Calculated properties

When ScPt4Al (I4/mmm) is calculated with DFT-r2SCAN, the G-modulus is 90.8 GPa and the Young's modulus of elasticity is 238 GPa.
When Rb2Se (Pnma) is calculated with r²SCAN+rVV10, the G-modulus is 7 GPa and the Young's modulus of elasticity is 18 GPa.
We ran r²SCAN+rVV10 on orthorhombic PaLi$_{2}$Se$_{3}$ (Immm) and found that its G-modulus is 27 GPa and its Young's modulus of elasticity is 66 GPa.
When monoclinic GaTl$_{3}$F$_{6}$ (P2$_{1}$/c) is calculated with r²SCAN+rVV10, the G-modulus is 7 GPa and the Young's modulus of elasticity is 19 GPa.
We ran r²SCAN+rVV10 on hexagonal ZnSrSi (P6$_{3}$/mmc) and found that its G-modulus is 45 GPa and its Young's modulus of elasticity is 107 GPa.
When tetragonal NaB$_{3}$C (P4/mbm) is calculated with DFT-r2SCAN, the G-modulus is 113 GPa and the Young's modulus of elasticity is 275 GPa.
We ran DFT-r2SCAN on NiPd2Be3 (P4/mmm) and found that its G-modulus is 93 GPa and its Young's modulus of elasticity is 240 GPa.
We ran DFT-r2SCAN on rhombohedral AlCoLi$_{2}$O$_{4}$ (R$\bar{3}$m) and found that its G-modulus is 109 GPa and its Young's modulus of elasticity is 266 GPa.
We ran DFT-r2SCAN on tetragonal BeTiScSi$_{2}$ (P4/mbm) and found that its G-modulus is 92 GPa and its Young's modulus of elasticity is 220 GPa.
When rhombohedral palladium tetrafluoride (R3) is calculated with DFT-r2SCAN, the G-modulus is 9.9 GPa and the Young's modulus of elasticity is 27 GPa.
When cubic RhRuY$_{2}$ (Fm$\bar{3}$m) is calculated with DFT-r2SCAN, the G-modulus is 50 GPa and the Young's modulus of elasticity is 131 GPa.
When triclinic Hg$_{2}$LiCsBr$_{6}$ (P1) is calculated with r²SCAN+rVV10, the G-modulus is 4.4 GPa and the Young's modulus of elasticity is 12 GPa.
We ran DFT-r2SCAN on orthorhombic palladium(II) fluoride (Immm) and found that its G-modulus is 20.1 GPa and its Young's modulus of elasticity is 55 GPa.
When orthorhombic Pt$_{3}$HgO$_{4}$ (Cmmm) is calculated with DFT-r2SCAN, the G-modulus is 34 GPa and the Young's modulus of elasticity is 95 GPa.
We ran r²SCAN+rVV10 on Cs2Hg3Te4 (Pbcn) and found that its G-modulus is 9 GPa and its Young's modulus of elasticity is 24 GPa.
When YNi2Ga2 (I4/mmm) is calculated with DFT-r2SCAN, the G-modulus is 41 GPa and the Young's modulus of elasticity is 109 GPa.
We ran DFT-PBE on orthorhombic Os$_{2}$CeB$_{2}$ (Fddd) and found that its G-modulus is 58.2 GPa and its Young's modulus of elasticity is 159 GPa.
We ran DFT-r2SCAN on orthorhombic HgLa$_{3}$N (Imma) and found that its G-modulus is 29 GPa and its Young's modulus of elasticity is 76 GPa.
We ran DFT-r2SCAN on ScInSn2 (P4/mmm) and found that its G-modulus is 18 GPa and its Young's modulus of elasticity is 49 GPa.
We ran DFT-r2SCAN on KNaTa2O6 (I4/mmm) and found that its G-modulus is 127 GPa and its Young's modulus of elasticity is 317 GPa.
When orthorhombic Rh$_{2}$CuO$_{6}$ (Pnnm) is calculated with DFT-r2SCAN, the G-modulus is 91 GPa and the Young's modulus of elasticity is 237 GPa.
When rhombohedral Ir$_{3}$Te$_{6}$I$_{2}$ (R$\bar{3}$) is calculated with DFT-r2SCAN, the G-modulus is 45.2 GPa and the Young's modulus of elasticity is 111 GPa.
When tetragonal Re$_{2}$LaSi$_{2}$ (I4/mmm) is calculated with DFT-r2SCAN, the G-modulus is 43 GPa and the Young's modulus of elasticity is 117 GPa.
We ran DFT-r2SCAN on cubic Mg$_{2}$YLi (Fm$\bar{3}$m) and found that its G-modulus is 12 GPa and its Young's modulus of elasticity is 31 GPa.